{"formula": "F2O3V2", "sg": "P-1", "xc": "r2SCAN+U shifted to the HSE06 gap", "calculated onset energy in excess of the band gap Eg [eV]": 0.12, "absorption threshold for vertical transitions at α = 10 μm⁻¹ [eV]": 2.65, "direct absorption coefficient at 589 nm [per μm]": 0.00, "ideal solar cell efficiency for a 0.5 μm thick absorber with direct absorption only [%]": 15.3}
{"formula": "AuS2Ti", "sg": "P6_3/mmc", "xc": "r2SCAN shifted to the HSE06 gap", "calculated onset energy in excess of the band gap Eg [eV]": 0.00, "absorption threshold for vertical transitions at α = 10 μm⁻¹ [eV]": 0.74, "ideal solar cell efficiency for a 0.5 μm thick absorber with direct absorption only [%]": 9.2}
{"formula": "BrClHg2P", "sg": "C2/m", "xc": "r2SCAN+rVV10 shifted to the HSE06 gap", "calculated onset energy in excess of the band gap Eg [eV]": 0.81, "absorption threshold for vertical transitions at α = 10 μm⁻¹ [eV]": 3.11, "direct absorption coefficient at 589 nm [per μm]": 0.00, "ideal solar cell efficiency for a 0.5 μm thick absorber with direct absorption only [%]": 3.7}
{"formula": "Dy2ErN4Sm", "sg": "P2/m", "xc": "r2SCAN shifted to the HSE06 gap", "remark": "4f levels left out", "calculated onset energy in excess of the band gap Eg [eV]": 0.21, "absorption threshold for vertical transitions at α = 10 μm⁻¹ [eV]": 1.23, "direct absorption coefficient at 589 nm [per μm]": 22, "ideal solar cell efficiency for a 0.5 μm thick absorber with direct absorption only [%]": 23.3}
{"formula": "Ga2MgN4Sn", "sg": "I-42m", "xc": "r2SCAN shifted to the HSE06 gap", "calculated onset energy in excess of the band gap Eg [eV]": 0.02, "absorption threshold for vertical transitions at α = 10 μm⁻¹ [eV]": 3.34, "direct absorption coefficient at 589 nm [per μm]": 0.00, "ideal solar cell efficiency for a 0.5 μm thick absorber with direct absorption only [%]": 13.7}
{"formula": "Cl2F2SnTl2", "sg": "I4/mmm", "xc": "r2SCAN+rVV10 shifted to the HSE06 gap", "calculated onset energy in excess of the band gap Eg [eV]": 0.33, "absorption threshold for vertical transitions at α = 10 μm⁻¹ [eV]": 2.83, "direct absorption coefficient at 589 nm [per μm]": 0.00, "ideal solar cell efficiency for a 0.5 μm thick absorber with direct absorption only [%]": 7.9}
{"formula": "Cl6CsRu", "sg": "R-3m", "xc": "r2SCAN+rVV10 shifted to the HSE06 gap", "calculated onset energy in excess of the band gap Eg [eV]": 0.17, "absorption threshold for vertical transitions at α = 10 μm⁻¹ [eV]": 2.08, "direct absorption coefficient at 589 nm [per μm]": 17, "ideal solar cell efficiency for a 0.5 μm thick absorber with direct absorption only [%]": 23.6}
{"formula": "BiBr8RbZn2", "sg": "R-3", "xc": "r2SCAN shifted to the HSE06 gap + spin-orbit coupling", "calculated onset energy in excess of the band gap Eg [eV]": 0.03, "absorption threshold for vertical transitions at α = 10 μm⁻¹ [eV]": 3.25, "direct absorption coefficient at 589 nm [per μm]": 0.00, "ideal solar cell efficiency for a 0.5 μm thick absorber with direct absorption only [%]": 8.2}
{"formula": "FeO5Rb6Zn", "sg": "Cm", "xc": "r2SCAN+U shifted to the HSE06 gap", "calculated onset energy in excess of the band gap Eg [eV]": 0.19, "absorption threshold for vertical transitions at α = 10 μm⁻¹ [eV]": 3.99, "direct absorption coefficient at 589 nm [per μm]": 0.00, "ideal solar cell efficiency for a 0.5 μm thick absorber with direct absorption only [%]": 12.1}
{"formula": "CdCs2P2Zn", "sg": "Ibam", "xc": "r2SCAN+rVV10 shifted to the HSE06 gap", "calculated onset energy in excess of the band gap Eg [eV]": 0.91, "absorption threshold for vertical transitions at α = 10 μm⁻¹ [eV]": 2.76, "direct absorption coefficient at 589 nm [per μm]": 4.3, "ideal solar cell efficiency for a 0.5 μm thick absorber with direct absorption only [%]": 11.8}
{"formula": "K3Pu2S6U", "sg": "C2/m", "xc": "r2SCAN+rVV10 shifted to the HSE06 gap", "calculated onset energy in excess of the band gap Eg [eV]": 0.03, "absorption threshold for vertical transitions at α = 10 μm⁻¹ [eV]": 0.87, "direct absorption coefficient at 589 nm [per μm]": 12, "ideal solar cell efficiency for a 0.5 μm thick absorber with direct absorption only [%]": 23.7}
{"formula": "Br2EuO2SrV", "sg": "I4mm", "xc": "r2SCAN+U shifted to the HSE06 gap", "calculated onset energy in excess of the band gap Eg [eV]": 0.62, "absorption threshold for vertical transitions at α = 10 μm⁻¹ [eV]": 3.90, "direct absorption coefficient at 589 nm [per μm]": 0.00, "ideal solar cell efficiency for a 0.5 μm thick absorber with direct absorption only [%]": 7.9}
{"formula": "Bi2S3", "sg": "R-3m", "xc": "r2SCAN+rVV10 shifted to the HSE06 gap", "calculated onset energy in excess of the band gap Eg [eV]": 0.51, "absorption threshold for vertical transitions at α = 10 μm⁻¹ [eV]": 2.35, "direct absorption coefficient at 589 nm [per μm]": 3.2, "ideal solar cell efficiency for a 0.5 μm thick absorber with direct absorption only [%]": 21.7}
{"formula": "CdRb2Se4Th", "sg": "P2/m", "xc": "r2SCAN+rVV10 shifted to the HSE06 gap", "calculated onset energy in excess of the band gap Eg [eV]": 0.42, "absorption threshold for vertical transitions at α = 10 μm⁻¹ [eV]": 3.25, "direct absorption coefficient at 589 nm [per μm]": 0.00, "ideal solar cell efficiency for a 0.5 μm thick absorber with direct absorption only [%]": 6.7}
{"formula": "Ac2MgCrO6", "sg": "P21/c", "xc": "r2SCAN+U shifted to the HSE06 gap", "calculated onset energy in excess of the band gap Eg [eV]": 0.13, "absorption threshold for vertical transitions at α = 10 μm⁻¹ [eV]": 2.77, "direct absorption coefficient at 589 nm [per μm]": 0.00, "ideal solar cell efficiency for a 0.5 μm thick absorber with direct absorption only [%]": 8.9}
{"formula": "Ag2FeGeS4", "sg": "I-42m", "xc": "r2SCAN shifted to the HSE06 gap", "calculated onset energy in excess of the band gap Eg [eV]": 0.00, "absorption threshold for vertical transitions at α = 10 μm⁻¹ [eV]": 2.72, "direct absorption coefficient at 589 nm [per μm]": 0.00, "ideal solar cell efficiency for a 0.5 μm thick absorber with direct absorption only [%]": 18.9}
{"formula": "B2BaC2", "sg": "I4/mcm", "xc": "r2SCAN shifted to the HSE06 gap", "calculated onset energy in excess of the band gap Eg [eV]": 1.04, "absorption threshold for vertical transitions at α = 10 μm⁻¹ [eV]": 1.55, "direct absorption coefficient at 589 nm [per μm]": 37, "ideal solar cell efficiency for a 0.5 μm thick absorber with direct absorption only [%]": 4.8}
{"formula": "Cl8Ga2InPa", "sg": "P2/m", "xc": "r2SCAN+rVV10 shifted to the HSE06 gap", "calculated onset energy in excess of the band gap Eg [eV]": 0.30, "absorption threshold for vertical transitions at α = 10 μm⁻¹ [eV]": 2.89, "direct absorption coefficient at 589 nm [per μm]": 0.00, "ideal solar cell efficiency for a 0.5 μm thick absorber with direct absorption only [%]": 11.3}
{"formula": "C24H38Cu4I6N4O4", "sg": "P-1", "xc": "r2SCAN+rVV10 shifted to the HSE06 gap", "calculated onset energy in excess of the band gap Eg [eV]": 0.25, "absorption threshold for vertical transitions at α = 10 μm⁻¹ [eV]": 4.54, "direct absorption coefficient at 589 nm [per μm]": 0.00, "ideal solar cell efficiency for a 0.5 μm thick absorber with direct absorption only [%]": 6.1}
{"formula": "ClMoO3", "sg": "P1", "xc": "r2SCAN+rVV10 shifted to the HSE06 gap", "calculated onset energy in excess of the band gap Eg [eV]": 1.03, "absorption threshold for vertical transitions at α = 10 μm⁻¹ [eV]": 3.64, "direct absorption coefficient at 589 nm [per μm]": 0.032, "ideal solar cell efficiency for a 0.5 μm thick absorber with direct absorption only [%]": 4.8}
{"formula": "Ba2FP", "sg": "P3m1", "xc": "r2SCAN+rVV10 shifted to the HSE06 gap", "calculated onset energy in excess of the band gap Eg [eV]": 0.13, "absorption threshold for vertical transitions at α = 10 μm⁻¹ [eV]": 2.32, "direct absorption coefficient at 589 nm [per μm]": 3.4, "ideal solar cell efficiency for a 0.5 μm thick absorber with direct absorption only [%]": 21.9}
{"formula": "C12H9Cl3N2Sn", "sg": "P-1", "xc": "r2SCAN+rVV10 shifted to the HSE06 gap", "calculated onset energy in excess of the band gap Eg [eV]": 0.08, "absorption threshold for vertical transitions at α = 10 μm⁻¹ [eV]": 2.70, "direct absorption coefficient at 589 nm [per μm]": 0.00, "ideal solar cell efficiency for a 0.5 μm thick absorber with direct absorption only [%]": 10.9}
{"formula": "O8Sr3Ti2V", "sg": "P-3m1", "xc": "r2SCAN+U shifted to the HSE06 gap", "calculated onset energy in excess of the band gap Eg [eV]": 0.42, "absorption threshold for vertical transitions at α = 10 μm⁻¹ [eV]": 2.85, "direct absorption coefficient at 589 nm [per μm]": 0.00, "ideal solar cell efficiency for a 0.5 μm thick absorber with direct absorption only [%]": 7.1}
{"formula": "HfTiRh2Sb2", "sg": "Pm", "xc": "r2SCAN shifted to the HSE06 gap", "calculated onset energy in excess of the band gap Eg [eV]": 0.52, "absorption threshold for vertical transitions at α = 10 μm⁻¹ [eV]": 2.31, "direct absorption coefficient at 589 nm [per μm]": 3.1, "ideal solar cell efficiency for a 0.5 μm thick absorber with direct absorption only [%]": 17.5}